Computed values

[r2SCAN] (11-20) Ta2Nb2CN3 surface [P-3m1], 7.7 Å film: ⟨dNN⟩ = 2.076 Å, slab thickness between the outermost nuclei = 6.505 Å, smallest interatomic separation = 2.003 Å
[PBEsol] MgGa2, (0001) slab, about 10 Å thick, with Al for the outermost Ga: ⟨dNN⟩ = 2.709 Å, out-of-plane distance between the outermost atoms = 9.803 Å, nearest-neighbor distance between a substituted site and the rest of the film = 2.803 Å